DFT results

Q: What does r2SCAN+rVV10 give for an O dangling bond (backed by three Hf) with Cl in place of the O near the interface of amorphous HfO2 on monolayer WS2 (distance from interface 1 into the amorphous HfO2: 1.9 Å) (remark: one site in one model; shallow levels aren't counted)?
A: The q (stable for all E_F in the 1L-WS2 gap) is 0.00 e.